Formula	Symmetry	Case	Method	Volume [A^3/atom]
C2CdGeZr4	P-6m2	-	GGA-PBEsol	17.0
B2Co3Zn2	Cmmm	antiferromagnetic order between adjacent (001) planes	GGA-PBEsol	9.5